## gamma-InSe [R3m], +3% [1-100] uniaxial strain
PBEsol+D3 results
energy relative to the unstrained cell: 4.464 meV/atom
uniaxial stress, positive in tension: 1.580 GPa